Simulation summary

crystal  symmetry  case  method  remark  result
gas-phase dissociation Hmmp⁺ → CH3OCH2C(CH3)OH + CH3⁺  -  parent molecule: 1-methoxy-2-methyl-2-propanol  ωB97M-V//ωB97X-D3(BJ)  not checked against measurements  dissociation energy at 0 K 4.63 eV
gas-phase ion-pair formation e⁻ + HfEtCl3 → HfEtCl2⁺ (rearranged) + Cl⁻ + e⁻  -  -  PBE0-D3(BJ)//ωB97X-D3(BJ)  not checked against measurements  thermochemical threshold energy at 0 K 8.56 eV
amorphous indium gallium zinc oxide with an atomic ratio of In:Ga:Zn = 4:2:3  -  Zn atom (bonded to 4 O; 2.61 Å from the defect) at interstitial H (charge -1; as a hydroxyl; nearest metals Ga at 2.4 Å, Zn at 2.6 Å, Zn at 2.8 Å, In at 2.9 Å and Ga at 3.0 Å)  LAK on r²SCAN geometries  such values missed their lab check; a learned potential made the glass; metals trap two of the electrons, and in HSE06 such forms are almost never as stable as charge +1  quadrupole coupling C_Q of ⁶⁷Zn 18.6 MHz
tetragonal (P42/nmc) Hf0.5Zr0.5O2 with Er on 12.5% of the cation sites and compensating vacancies on 3.12% of the O sites  -  stress-free, one quasi-random Hf14Zr14Er4O62 cell  r²SCAN+rVV10  this method missed its lab check  mean static permittivity (at fixed strain) 30.9; lowest principal static permittivity (at fixed strain) 25.2; middle principal static permittivity (at fixed strain) 33.0; highest principal static permittivity (at fixed strain) 34.5
clean (-111) facet of m-HfO2  -  reaction Hf(CH3COO)* + CH3COOH(g) → Hf(CH3COO)2* + H* (on O) at a top Hf atom (originally bonded to 6 O), surface unit cell of 1.31 nm²  r²SCAN+rVV10  not checked against measurements; a state may be metastable  reaction energy of the ligand's uptake -2.19 eV
[Zr(NO3)(OH)3(H2O)2] dissolved in water  -  octahedral, singlet, ligand bound by 1 O; ligand, in any protonation state: nitrate  ωB97M-V/SMD//B3LYP-D4 with 12 explicit outer waters  -  total intrinsic atomic orbital charge on the outer waters 0.10 e
dissociation of adsorbed CH3CH(CH3)OH into adsorbed CH3CH(CH2)OH and H on Rh(111)  -  -  optB88-vdW//rev-vdW-DF2  the same calculation in rev-vdW-DF2 missed its lab check  activation barrier from the adsorbed reactant 0.78 eV; energy of the transition state relative to the gas-phase reactant -0.11 eV
WOF adspecies on the Si termination of tetragonal WSi2(112)  -  -  detailed balance with unit sticking on RPBE//rev-vdW-DF2  the same calculation in rev-vdW-DF2 missed its lab check on binding energies  log10 of the desorption rate constant in s⁻¹ (200 °C) -32.9; log10 of the desorption rate constant in s⁻¹ (300 °C) -24.0; log10 of the desorption rate constant in s⁻¹ (400 °C) -17.7
amorphous indium gallium zinc oxide with an atomic ratio of In:Ga:Zn = 5:1:3  -  In atom (bonded to 6 O; 3.68 Å from the defect) at interstitial H (charge +1; as a hydroxyl; nearest metals Zn at 2.4 Å, In at 2.6 Å, Ga at 2.6 Å, In at 2.8 Å and In at 3.1 Å)  LAK on r²SCAN geometries  such values missed their lab check, which had only other elements; a learned potential made the glass; the sign means little, as η is near 1  quadrupole coupling C_Q of ¹¹⁵In 116 MHz
thermal atomic layer deposition of Mo on Mo(110) using Mo((CH3)3CN)2Cl2 followed by H2  -  doses: 10 Pa for 2 s then 100 Pa for 10 s, with 5 s purges  a mean-field microkinetic model on rev-vdW-DF2 (worse than guessing on published processes)  this model missed its lab check; the model has no sink for the precursor's carbon, so any that stays limits growth; no growth of Mo, with solid MoC favoured; that may be false, as this functional puts deposition too far uphill  net Mo growth per cycle (200 °C) 0.00 atoms/nm²
amorphous indium gallium zinc oxide with an atomic ratio of In:Ga:Zn = 2:1:3  -  O atom (bonded to 3 In and 1 Zn; 2.86 Å from the defect) at an O vacancy holding two H (charge +2; as one H on metal and a hydroxyl; the missing O was bonded to 1 In and 2 Zn; nearest metals Zn at 1.9 Å, In at 2.2 Å, Zn at 2.4 Å, In at 3.1 Å and Zn at 3.6 Å)  r2SCAN  such values missed their lab check; a learned potential made the glass  quadrupole coupling C_Q of ¹⁷O 3.55 MHz; field-gradient asymmetry η 0.24
polar orthorhombic (Pca21) ZrO2 with Tm on 18.8% of the cation sites and compensating vacancies on 4.69% of the O sites  -  zero pressure, one Zr26Tm6O61 SQS  r2SCAN  not checked against measurements; the polar phase is strongly distorted  Hill bulk modulus 188 GPa; Hill shear modulus 81 GPa
F⁻ production by DEA to gas-phase BF2Br with BFBr as the neutral fragment  -  -  ωB97M-V//ωB97X-D3(BJ)  not checked against measurements  thermochemical threshold energy at 0 K 3.90 eV
sinoite (Si2N2O)  -  complex formed by C substituting for N and a vacant N site, charge +3, spin 1/2, about C1 symmetry, nucleus: O with 2 Si at 1.62 to 1.63 Å, 2.79 Å from the atom with the most spin  HSE06  -  isotropic ¹⁷O hyperfine coupling a -5.52 MHz; axial ¹⁷O hyperfine coupling b (A∥ = a + 2b) -4.40 MHz; quadrupole coupling eQVzz/h of ¹⁷O -5.18 MHz; field-gradient asymmetry η 0.15; net spin on the atom (in its Voronoi cell) 0.025 electrons; net s spin on the atom (in its PAW sphere) 0.001 electrons
amorphous In-Ga-Zn oxide (In:Ga:Zn = 3:2:1)  -  H atom (of a hydroxyl; nearest O at 0.984 and 1.76 Å; its O has In at 2.04 Å (which has 5 O), In at 2.16 Å (6 O)) at interstitial H (charge -1; as a hydroxyl; nearest metals In at 2.6 Å, In at 2.7 Å, In at 2.9 Å, In at 2.9 Å and Ga at 3.2 Å)  LAK on r²SCAN geometries  such values missed their lab check, which had only other elements; a learned potential made the glass; it may ionize in a larger cell; metals trap two of the electrons, and in HSE06 such forms are almost never as stable as charge +1  quadrupole coupling C_Q of ²H 0.230 MHz; field-gradient asymmetry η 0.09
OsAl  Pm-3m  off-stoichiometric, +0.2 at.% Al  PBEsol + transition-state theory with r²SCAN vibrations  the same calculation in r2SCAN missed its lab check on diffusion in compounds; a lower path may exist  Arrhenius activation energy at 300 °C of the net-transport (not tracer) diffusivity of Al 3.66 eV; log10 of the net-transport (not tracer) diffusivity of Al in cm²/s at 100 °C -53.5; log10 of the net-transport (not tracer) diffusivity of Al in cm²/s at 300 °C -36.2; log10 of the net-transport (not tracer) diffusivity of Al in cm²/s at 400 °C -31.5
bare AlAs(110)  -  reaction Mg (adatom) + Al (top layer) → Mg (top layer) + Al (adatom) (an adatom's exchange into the top layer), surface cell area 1.36 nm²  HSE06-D3(BJ)//r²SCAN+rVV10  not checked against measurements; its electronic state is in doubt  activation barrier 1.69 eV; reverse barrier 1.14 eV
bare NiAl(110)  -  C atom (bonded to 3 H and N; one of 6 alike) of intact adsorbed SiH(NMe2)3, coverage 1.08 per nm²  PBEsol ΔSCF on r²SCAN+rVV10 geometries  not checked against measurements; at best metastable, as a reacted form is lower; the hole is probably overscreened in this small cell  core-level C 1s binding-energy shift (relative to C bonded to 3 H and N in gaseous SiH(NMe2)3, after adding the adsorbate-free surface's work function) -0.13 eV
LiPt  P-6m2  -  r²SCAN+SOC  not checked against measurements  ballistic conductance per area (across the (0001) plane) 0.218 ×10¹⁵ S/m²; ballistic conductance per area (across the (10-10) plane) 0.817 ×10¹⁵ S/m²; ballistic conductance per area (across the (11-20) plane) 0.874 ×10¹⁵ S/m²; ballistic conductance per area (across the (10-11) plane) 0.730 ×10¹⁵ S/m²; ballistic conductance per area (mean over all planes) 0.707 ×10¹⁵ S/m²
gaseous GaH2(NEt2)  -  name: (diethylamido)dihydridogallium  r²SCAN-D4//ωB97X-D3(BJ)  not checked against measurements; the ion is at best metastable  adiabatic electron affinity 0.12 eV; anion vertical detachment energy 0.86 eV
bcc Mo(110) / 3 atomic planes of Ta-terminated rock-salt TaN(111) / bcc W(110) junction  -  lowest layer named first, shared in-plane supercell holding 6:5:6 surface cells, peak strain 1.1%, angle between close-packed rows across the lower interface 19°, across the upper 19°  PBEsol  the same calculation in r2SCAN missed its lab check; an idealized interface  work of adhesion (between the lower Mo and the TaN) 5.35 J/m²; work of adhesion (between the TaN and the upper W) 5.63 J/m²
breaking of the Si–O bond in the SiO2 model compound Si(OSiH3)(OH)2-OSiH3 by HF combined with ethanoic acid under aqueous conditions  -  3 additional explicit water molecules, 1 M preassociated etchant, associative pathway  ωB97M-V/SMD//B3LYP-D4  this method missed its lab check  electronic energy of the reactant complex relative to the separated reactants -48.2 kJ/mol; electronic energy of the first transition state relative to the separated reactants (Si-F forms) -25.7 kJ/mol; electronic energy of the first intermediate relative to the separated reactants (adduct) -45.6 kJ/mol; electronic energy of the second transition state relative to the separated reactants (H transfer) -31.0 kJ/mol; electronic energy of the second intermediate relative to the separated reactants (adduct) -32.9 kJ/mol; electronic energy of the third transition state relative to the separated reactants (Si-O breaks) -29.1 kJ/mol
an O vacancy near the interface of orthorhombic Hf0.5Zr0.5O2(100) on amorphous SiO2  -  0.4 Å into the orthorhombic Hf0.5Zr0.5O2 from interface 2, at a site bonded to 1 Hf + 1 Zr  r2SCAN  one site in one model; shallow levels aren't counted  stable charge with the Fermi level at the VBM of orthorhombic Hf0.5Zr0.5O2 2 e; stable charge with the Fermi level at the CBM of orthorhombic Hf0.5Zr0.5O2 0.00 e
the aqueous cleavage of the Ge-H bond of GeH(SiH3)F-H (a cluster model of SiGe) by water  -  3 further explicit waters, in pure water, associative path  B3LYP-D4/C-PCM  this method missed its lab check; ωB97M-V's barriers for Ge and SiGe are far above those from measured etch rates  Gibbs energy rise at 25 °C (between the two points that set ωB97M-V's barrier) 136.8 kJ/mol